First-principles data

Crystal	Case	Theory	Remark	E_t − E_v (+1/-1), GaN [eV]
C replacing Ga near the interface between an Al2O3 overlayer and GaN(0001)	in the GaN, 3.3 Å away from interface 1 with Al2O3, gallium face (0001)	HISS	one site in one model; the same calculation in HSE06 missed its lab check	3.52